* SrNaInHg (space group P4/nmm), 1 + 1 superlattice: revPBE+D3(BJ) DOS within ~0.4 eV of E_F 0.630 states/eV per atom
* Zn₄SSe₂Te (space group I4̄2m): GGA-PBE hole effective mass m_h* harmonically averaged over directions 0.242 m₀
* ZrTiMo₂N₄ (space group Pmm2), superlattice, 2/2 stacking: GGA-PBE calculated energy band gap 0.00 eV
* Sb₂SeTe₂, two-dimensional crystal: PBE+D3(BJ) E_f -0.07 eV atom⁻¹